Calculated properties

At the G0W0@ωB97X-D3(BJ)//ωB97X-D3(BJ) level, gaseous GeCpCl3 (name: trichloro(cyclopentadienyl)germane) (remark: not checked against measurements) shows an IE of occupied level 15, numbered from the top with degenerate levels merged of 22.9 eV, an IE of occupied level 16, numbered from the top with degenerate levels merged of 23.1 eV, an IE of occupied level 17, numbered from the top with degenerate levels merged of 25.0 eV, an IE of occupied level 18, numbered from the top with degenerate levels merged of 26.1 eV and an IE of occupied level 19, numbered from the top with degenerate levels merged of 27.2 eV.
At the harmonic transition-state theory on optB88-vdW//rev-vdW-DF2 level, the reaction MoH2(NH3)Cp2* → MoH2Cp2* + NH3* on Mo/N-terminated β-Mo2N(001) (remark: the same calculation in rev-vdW-DF2 missed its lab check on barriers; an adsorbate's ring lies on the surface, and has nearly left its metal; the program warned about an electronic state; the barrier may be far too high, as the path may not begin at the reactant's lowest pose) shows a log10 of the reverse rate constant in s⁻¹ at 300 °C, per site at unit coverages of -3.7.
At the LAK on r²SCAN geometries level, a Ga atom (bonded to 4 O; 2.38 Å from the defect) at an O vacancy (charge +2; the missing O was bonded to 3 Ga; nearest metals Ga at 1.8 Å, Ga at 2.0 Å, Ga at 2.4 Å, Ga at 3.2 Å and Ga at 3.2 Å) in a-GaZnO (Ga:Zn = 5:1) (remark: such values missed their lab check; a learned potential made the glass; the sign means little, as η is near 1) shows a C_Q(⁷¹Ga) of -14.6 MHz.
At the RPBE//r²SCAN+rVV10 level, the reaction O-ZnMe* + H2O → O-Zn(OH)* + CH4 (co-reactant's ligand exchange; following O-H* + ZnMe2 → O-ZnMe* + CH4; the grafted Zn is bonded to one O and one OH of the surface) on OH-covered bixbyite In₂O₃(111), bridging OH site density 3.4 per nm² (cell cross-section 1.78 nm² parallel to the surface) (remark: not checked against measurements) shows a ΔE_ads before reaction (negative if bound) of -0.46 eV, an energy of reaction between isolated reactants and isolated products of 0.18 eV, an energy of reaction from isolated reactants to isolated products, at the best site identified of -0.48 eV, a product-complex energy relative to the separated reactants (products adsorbed, not yet desorbed) of 0.25 eV and a desorption energy of the gaseous product of -0.07 eV.
According to r²SCAN+rVV10, planar-constrained hexagonal h-Zn₀.₆₇Mg₀.₃₃O doped with Zr on 2.08% of cation sites and charge-balanced by 2.08% cation vacancies (cell and ions relaxed to zero stress, single Zn₃₀Mg₁₆ZrO₄₈ SQS cell) has a cell volume per cation of 22.40 Å^3 and a ratio of the c to the a lattice parameter of 1.274.
At the DFT-r2SCAN level, a Ga atom (bonded to 5 O; to 4 O without the defect; 2.63 Å from the defect) at interstitial H (charge -1; as a hydroxyl; nearest metals Zn at 2.4 Å, Zn at 2.4 Å, Zn at 2.5 Å, Ga at 2.6 Å and Zn at 2.8 Å) in amorphous Ga-Zn oxide (Ga:Zn = 1:5) (remark: not checked against measurements; a learned potential made the glass; metals trap two of the electrons, and in HSE06 such forms are almost never as stable as charge +1; without the cell's charged background, about 0.2 eV higher per unit of positive charge; with the core hole its sign may differ) shows a Ga 1s binding energy shift without final-state effects, relative to the Ga average in the defect-free film of 0.30 eV and an initial-state contribution to the Ga 1s binding energy shift, referenced to the same atom with no defect present of -0.16 eV.
At the HSE06 ΔSCF level, an O atom (bonded to 2 Si at 1.61 to 1.63 Å with an angle of 158°; 2.5 Å from the defect's centre; 0.6 Å into the amorphous Si4O5N2 from the interface) at a regular Si-Si bond with added F (charge +1; 0.9 Å into the Si from the interface) in a stack of Si₄O₅N₂/Si(001) stack (remark: atoms' shifts narrowly missed their lab check; one small model of the interface) shows an O 1s core-level shift relative to the same atom in the defect-free structure of 0.75 eV.
At the r²SCAN+rVV10 level, an N atom (bonded to 2 C and Si) of intact adsorbed SiH3(NiPr2) on clean (101)-oriented anatase-type TiO₂ surface (surface coverage 0.86 nm⁻²) shows a shortest N–C bond length of 1.47 Å, a d_max(N–C) of 1.48 Å, a length of the N–Si bond of 1.70 Å and a z coordinate relative to the highest non-hydrogen atom of the slab without adsorbate of 3.3 Å.